First-principles data

formula  symmetry  theory  largest shear piezoelectric strain constant [pC/N]
NaAgBr2  Pmmn  a symmetry test for piezoelectricity  0.0